Calculated properties

With AM05, we obtain for Fe5Pb (space group No. 123) a density of states within about 0.2 eV of the Fermi level of 0.866 states/eV per atom, a spin polarisation near the Fermi level of -51.30 % and a largest spin moment on one atom of 2.634 μB.